{"formula": "zinc-blende AlAs", "sg": "F-43m", "case": "Fe on Al's site, charge -1, 4 unpaired electrons", "xc": "r²SCAN", "distance from Fe to As (the 4 nearest As) [Å]": 2.45, "stretching force constant between Fe and As (the 4 nearest As) [eV/Å²]": 5.2}